With GFN1-xTB (tight binding), we obtain for NbW3S7Se (P3m1) (-0.75% biaxial strain in the (0001) plane) a computed Eg of 0.00 eV.
Calculations on cubic ReSTe (F-43m, no. 216) with TM yield a computed Eg of 0.20 eV.
With HSE06 hybrid DFT, we obtain for hexagonal Ca4Nb2O9 (P6_3/m, no. 176) a computed Eg of 5.68 eV.
Calculations on tetragonal CuAlSiTe4 (I-4, no. 82) with DFT (PBEsol) yield a computed Eg of 0.77 eV.
As measured, S (Fddd) at ambient pressure has a band gap of 2.6 eV (300 K). Calculations on orthorhombic S (sulphur) (Cmcm, no. 63) (pressurized to 6 GPa) with rev-vdW-DF2 yield a computed Eg of 0.30 eV.
With GW (G0W0 from PBEsol), we obtain for tetragonal V2AuAl (I4/mmm, no. 139) a computed Eg of 0.00 eV.
Experiment gives ZnO0.5S0.5 (alloy) a band gap of 2.6 eV (films by pulsed laser deposition and ALD). With mTASK, we obtain for orthorhombic Zn2OS (Pmmn, no. 59) a computed Eg of 2.32 eV.
Calculations on monoclinic AlGaTe2 (Cm, no. 8) with HSE06+D3 yield a computed Eg of 1.39 eV.
Calculations on ScGe3O6H3 (R3m) with r2SCAN meta-GGA yield a computed Eg of 2.23 eV.
Calculations on cubic PtZn7 (Fm-3m, no. 225) (+1.5% isotropic strain within the (110) plane) with HSE06 hybrid DFT yield a computed Eg of 0.00 eV.
Calculations on trigonal Pb5Si10C (P3m1, no. 156) with HSEsol yield a computed Eg of 0.00 eV.
Calculations on trigonal Au4In3Sn2Sb (P3m1, no. 156) with MS0 yield a computed Eg of 0.00 eV.
Calculations on Pt4Fe4Ga (I4/mmm) with DFT (PBEsol) yield a computed Eg of 0.00 eV.
Calculations on PdNiGe2 (P21/m) (-3.6% uniaxial strain along [001], other dimensions held) with HSE06 hybrid DFT yield a computed Eg of 0.00 eV.
Calculations on Cs3NbO4 (Imm2) with HSE06 hybrid DFT yield a computed Eg of 4.78 eV.
Calculations on ZrPt2Se6 (C2/m) (-2.4% biaxial strain in the (001) plane) with HSE06+D3 yield a computed Eg of 1.11 eV.
With optB86b-vdW, we obtain for Ta2MnSe4 (C2/m) (spins up-up-down) a computed Eg of 0.00 eV.
Calculations on Ta5Al2C3 (R-3m) with DFT (PBEsol) yield a computed Eg of 0.00 eV.
Calculations on monoclinic C2I4O2Pt2 (C2/c, no. 15) with DFT-LDA yield a computed Eg of 1.48 eV.
Calculations on orthorhombic W5Co (Cmmm, no. 65) with HSE06 hybrid DFT yield a computed Eg of 0.00 eV.
Calculations on trigonal TiWS3Se (P3m1, no. 156) (same cell size and shape as NbWS3Se) with optB86b-vdW yield a computed Eg of 0.00 eV.
With WC, we obtain for orthorhombic Y2Pt3Pd3 (Pmmm, no. 47) a computed Eg of 0.00 eV.
Calculations on MgHgZn2Te4 (C2) with PBE0 yield a computed Eg of 2.34 eV.
Calculations on tetragonal W3In (P4/mmm, no. 123) with HSE06 hybrid DFT yield a computed Eg of 0.00 eV.
With HSE06 hybrid DFT, we obtain for triclinic InGa3Al2As2Sb4 (P1, no. 1) (+2% [010] uniaxial strain) a computed Eg of 0.90 eV.
Calculations on rhombohedral Co5In2Ni (R3m, no. 160) (-1% isotropic strain within the (10-10) plane) with HSE06 hybrid DFT yield a computed Eg of 0.00 eV.
With HISS, we obtain for triclinic C16H2Br2F10N4 (P-1, no. 2) (pressurized to 6 GPa) a computed Eg of 2.62 eV.
With HSE06 hybrid DFT, we obtain for trigonal MnRe2O8 (manganese(II) perrhenate) (P-3m1, no. 164) (remark: not the ground state) a computed Eg of 3.49 eV.
Calculations on MAX-phase Ti2GaC (-1.2% [0001] uniaxial strain) with MS-PBEl yield a computed Eg of 0.00 eV.
In experiments on unstrained CrBiO3 (C2/c), the band gap is 2.7 eV (approximate value). Calculations on cubic CrBiO3 (Pm-3m, no. 221) (same cell size and shape as TiBiO3) with TASK (remark: doubtful: so small a gap may close between the k-points) yield a computed Eg of 0.05 eV.
Calculations on monoclinic C2Cl4 (P2_1/c, no. 14) (pressurized to 2 GPa) with B1WC yield a computed Eg of 4.69 eV.
Calculations on cubic TiRh7 (Fm-3m, no. 225) (-2% isotropic strain within the (110) plane) with HSE06 hybrid DFT yield a computed Eg of 0.00 eV.